First-principles data

| formula | space group | functional | remark | formation energy from the elements [eV/atom] |
|---|---|---|---|---|
| In4Cu | Pm-3m, cubic | rev-vdW-DF2 | - | 0.14 |
| IrPS | P213 | LDA | - | -0.91 |
| Ni5BiTe2 | I4/mmm | HSE06 | doubtful: it includes the strain energy of another functional's geometry | -0.11 |
| MoRu | Pmmn | PET-MAD-S 1.6 (machine-learned potential) | - | 0.11 |
| AuRh3 | P-6m2 | PET-OMat-S (machine-learned potential) | - | 0.14 |
| K2CdSnBr6 | R3 | AM05 | - | -1.35 |
| BiSnAg4 | F-43m, cubic | PET-MAD-S 1.6 (machine-learned potential) | - | 0.11 |
| Sn4Au2Pd | R-3m, rhombohedral | PBEsol | - | -0.27 |
| Cd3Mg2STe4 | R3m | PBEsol | - | -0.60 |
| half-Heusler PtScSb | - | HSE06 | - | -1.41 |
| ScAu2Ga4 | R-3m | LDA | doubtful: it includes the strain energy of another functional's geometry | -0.42 |
| CuAgAsO4 | I-4, tetragonal | r2SCAN+D3(BJ) | - | -0.91 |